Simulation summary

compound & system & theory & remark & site-averaged aa component of the Be Born effective charge tensor [e] & mean Born charge of beryllium in the b direction [e] & average c-axis Born charge of beryllium [e] & site-averaged aa component of the Mg Born effective charge tensor [e] & mean Born charge of magnesium in the b direction [e] & average c-axis Born charge of magnesium [e] \\
\hline
MgO in the rock-salt structure with Be occupying 2 of the 16 Mg sites in the cell & one quasi-random cell, (001) film clamped to the lattice of NbN, space group P1, pseudocubic axes a ≤ b & PBEsol on r2SCAN+rVV10 geometries & not checked against measurements & 1.81 & 1.80 & 1.88 & 2.01 & 2.00 & 1.94 \\